DFT results

[r²SCAN] RbNaPtH₂ (R3m): energy of formation = -0.3 eV per atom
[SCAN] TiNiPtAl (F-43m) (remark: doubtful: it includes the strain energy of another functional's geometry): energy of formation = -1.0 eV per atom
[GGA-PBEsol] Ca₂VO₃ (Immm), -1.6% uniaxial strain along [010]: volume = 12 Å³ per atom
[GGA-PBEsol] CuAgIn2S2Se2 (P1): volume = 24 Å³ per atom
[HSE] Ta₅V (P4/mmm), -1.5% uniaxial strain along [110]: density of states within about 0.2 eV of the Fermi level = 1.115 states/eV per atom, energy relative to the unstrained cell = 2.468 meV/atom, uniaxial stress, positive in tension = -2.768 GPa
[r²SCAN] Cu₂ZnHfS₂Te₂ (Fmm2), at 4 GPa (remark: without LO-TO splitting): top optical phonon = 372 cm⁻¹
[GGA-PBEsol] Zr₄Mo (C2/m), on the lattice of Ta4Mo: electron-phonon coupling constant λ = 1.275, electrons' mean free path at 300 K = 1.936 nm
[r²SCAN] Ga₂SSe₂ (Imm2): mean electron mass = 0.20 electron masses
[r²SCAN] VIr₃ (Pm3̄m), +1.5% uniaxial strain along [001] (remark: without LO-TO splitting): top optical phonon = 184 cm⁻¹
[GGA-PBEsol] Ge4SSe2Te (P4mm) (remark: without LO-TO splitting): top optical phonon = 254 cm⁻¹
[GGA-PBEsol] MgZnTe₂ (R3m) (remark: without LO-TO splitting): top optical phonon = 265 cm⁻¹
[BEEF-vdW] AgCuHgSnSe₄ (I4̄): energy of formation = -0.2 eV per atom